Computed values

Nb-Ni compound NbNi₃, (0001)-oriented slab, thickness ≈ 13 Å, Ta substituted for the outermost Nb by HSE06 hybrid DFT -> calculated electronic band gap 0.00 eV
HfZr₂S₃Se₃, neutral Zr vacancy (VZr) (site 2 of 2) in a sheet, calculated in a cell of 27 atoms by mTASK (remark: doubtful) -> IP 6.58 eV
palmierite-type strontium orthovanadate, Na-for-Sr substitution (Na(Sr)) (10-fold site), 1/6 substitution by GGA-PBEsol (remark: doubtful: the moment doesn't fit the electron count, so bands are partly filled on this k-mesh) -> total magnetization of the cell 0.839 μ_B, largest local spin magnetic moment μ_spin 0.106 μ_B
SnReS3Se (C2/m) by r2SCAN+D3(BJ) -> density ρ 6.351 g cm⁻³, average nearest-neighbor distance ⟨d_NN⟩ 2.442 Å, unit-cell parameter a 24.76 Å, unit-cell parameter b 3.332 Å, c lattice constant 6.274 Å, angle between the a and c axes of the conventional cell 104.1 deg
Ni-Cu-Al compound NiCuAl₂ (Fm-3m) by HSE06 hybrid DFT (remark: doubtful: it includes the strain energy of another functional's geometry) -> enthalpy of formation -0.49 eV atom⁻¹
Ag-Cu-In compound Ag₃CuIn₈ (P422), neutral Ag vacancy (VAg) (site 3 of 3), 24-atom supercell, referenced to the pure elements by r2SCAN meta-GGA -> E_f 0.42 eV
Co-Zn compound Co₃Zn (P-6m2), (11-20) face, 7.5 Å slab by r2SCAN+rVV10 (remark: doubtful) -> spin polarisation near the Fermi level -48.72 %
CuInSiTe₄ (I-4) by r2SCAN meta-GGA -> unit-cell parameter a 6.244 Å, c lattice constant 11.36 Å
copper cadmium gallium sulfide (CuCdGaS₃) (Cm), (010) face, 5.7 Å slab by HSE12s -> IP 6.10 eV
MgLaZn2In (I-4m2) by HSE12+SOC -> calculated electronic band gap 0.00 eV
zinc oxide (ZnO), Nb-for-Zn substitution (NbZn), 1/18 substitution by optPBE-vdW (remark: doubtful: the moment doesn't fit the electron count, so bands are partly filled on this k-mesh) -> total magnetization of the cell 1.445 μ_B, largest local spin magnetic moment μ_spin 0.983 μ_B
nickel molybdate (NiMoO₄) (Cmcm), (110) face, 4.7 Å slab by GGA-PBEsol -> surface energy σ 0.52 J/m²